DFT results

NbTi2AlB (niobium titanium aluminum boride) (space group P4/mmm) (fixed HfTi2AlB cell) was studied in r2SCAN, where its N(E) within ~0.2 eV of E_F equals 0.622 states/eV per atom.
Within HSE06, CdSbAs (space group P3m1) is found to have a N(E) within ~0.2 eV of E_F of 0.318 states/eV per atom and an average Fermi velocity of 9.116 10⁵ m/s.
Within HSE06, MnCu2Al (space group Fm-3m) (on the lattice of MnNi2Al) is found to have a N(E) within ~0.2 eV of E_F of 0.258 states/eV per atom, a spin polarisation of the electronic states near the Fermi level of -16.38 % and a highest spin moment of any atom of 4.125 Bohr magnetons. When unstrained MnCu2Al (Heusler, Fm-3m) is measured, the ordered moment is 4 μB (for Mn).
Within r2SCAN+rVV10, intermetallic Li8Al (space group I4/mmm) (fixed Ag8Al cell) (remark: doubtful) is found to have a N(E) within ~0.2 eV of E_F of 0.350 states/eV per atom.
intermetallic NbPd (space group Pmma) was studied in HISS, where its N(E) within ~0.2 eV of E_F equals 0.657 states/eV per atom and its average Fermi velocity equals 5.053 10⁵ m/s.
In3NAs2 (space group P3m1) was studied in mBEEF, where its N(E) within ~0.2 eV of E_F equals 0.101 states/eV per atom.
Within r2SCAN, intermetallic Al5Ga (space group Cmmm) is found to have a N(E) within ~0.2 eV of E_F of 0.381 states/eV per atom, a ħω_p (directional average) of 11.50 eV and a direction-averaged ρλ of 5.688 10⁻¹⁶ Ω m².
NiCu2Al3 (space group Cmmm) (on the lattice of PtCu2Al3) was studied in SCAN, where its N(E) within ~0.2 eV of E_F equals 0.250 states/eV per atom.
intermetallic Ca2PtAu (space group Amm2) was studied in PBEsol, where its N(E) within ~0.2 eV of E_F equals 0.358 states/eV per atom, its average Fermi velocity equals 6.191 10⁵ m/s, its ħω_p (directional average) equals 4.499 eV and its direction-averaged ρλ equals 18.15 10⁻¹⁶ Ω m².
intermetallic Ba2SrCaAg (space group P4/mmm) was studied in HSE06, where its N(E) within ~0.2 eV of E_F equals 0.949 states/eV per atom.
Ti2InC (space group P63/mmc) (-0.75% uniaxial strain along [0001]) was studied in PBEsol, where its N(E) within ~0.2 eV of E_F equals 0.305 states/eV per atom, its strain energy equals 0.656 meV/atom and its σ (uniaxial, tension positive) equals -1.871 GPa.
YNi2Ga2C (yttrium nickel gallium carbide) (space group P4/mmm) was studied in vdW-DF-cx, where its N(E) within ~0.2 eV of E_F equals 0.447 states/eV per atom.
Within SCAN+rVV10, CoPdCu2N (cobalt palladium copper nitride) (space group P4/mmm) (under biaxial strain of -4.5% in the (001) plane, other dimensions fixed) (remark: doubtful) is found to have a N(E) within ~0.2 eV of E_F of 0.575 states/eV per atom and a strain energy of 77.99 meV/atom.
Within rev-vdW-DF2, Ti2CAs (space group P63/mmc) is found to have a N(E) within ~0.2 eV of E_F of 0.610 states/eV per atom.
Within TPSS, HfTaSi2C4 (space group P3m1) is found to have a N(E) within ~0.2 eV of E_F of 0.255 states/eV per atom.
VTe2 (space group P-3m1) was studied in r2SCAN+D3(BJ), where its N(E) within ~0.2 eV of E_F equals 0.735 states/eV per atom, its average Fermi velocity equals 2.439 10⁵ m/s, its spin polarisation of the electronic states near the Fermi level equals 74.13 % and its highest spin moment of any atom equals 1.614 Bohr magnetons.
Within PBEsol, intermetallic BaPtZn (space group P63/mmc) is found to have a N(E) within ~0.2 eV of E_F of 0.463 states/eV per atom.
PbSi3 (space group C2/m) was studied in PBEsol, where its N(E) within ~0.2 eV of E_F equals 0.119 states/eV per atom.
Within HISS+SOC, Sr2Mg2HfScAu4 (space group C222) is found to have a N(E) within ~0.2 eV of E_F of 0.680 states/eV per atom.
Within HSE06, WVGe2Si2 (space group Amm2) is found to have a N(E) within ~0.2 eV of E_F of 0.278 states/eV per atom.
Within PBEsol, intermetallic Ni3Sn (space group I4/mmm) (under biaxial strain of -3% in the (110) plane, other dimensions fixed) is found to have a N(E) within ~0.2 eV of E_F of 0.573 states/eV per atom, an average Fermi velocity of 4.369 10⁵ m/s, a strain energy of 32.71 meV/atom and a ⟨σ_∥⟩ (tension positive) of -15.22 GPa.
Within r2SCAN, Ta3NbW2Cu2 (space group Pmm2) is found to have a N(E) within ~0.2 eV of E_F of 0.837 states/eV per atom.
TiPt4Al (space group Cmmm) (+2% biaxial strain in the (001) plane) was studied in optB88-vdW, where its N(E) within ~0.2 eV of E_F equals 0.429 states/eV per atom.
intermetallic TiAl2 (space group Pmmn) was studied in r2SCAN, where its N(E) within ~0.2 eV of E_F equals 0.629 states/eV per atom, its ħω_p (directional average) equals 5.605 eV and its direction-averaged ρλ equals 9.754 10⁻¹⁶ Ω m².